DFT results

At the HSE level, a chromium substitutional on zirconium (Cr_Zr) in baddeleyite (ZrO₂) (charge -1, spin 3/2, about C1 symmetry, nucleus: Zr with 7 O at 2.05 to 2.31 Å, 3.3 Å from the atom with the most spin) (remark: hardly checked against measurements for such a metal; the isotropic part lacks core polarization) shows a ⁹¹Zr dipolar hyperfine term T (A∥ = a_iso + 2T) of -0.33 MHz.
According to HSE, N on O's site next to Y on Hf's site in HfZrO4 [Pc] (polar orthorhombic phase, Hf and Zr in alternate (001) planes, charge +3, spin 1/2, on the O site with 2 Hf and 1 Zr at a mean 2.11 Å, about C1 symmetry, nucleus: Zr with 6 O at 1.99 to 2.24 Å and 1 N at 2.26 Å, 2.26 Å from the atom with the most spin) (remark: the isotropic part lacks core polarization) has a ⁹¹Zr dipolar hyperfine term T (A∥ = a_iso + 2T) of -5.61 MHz.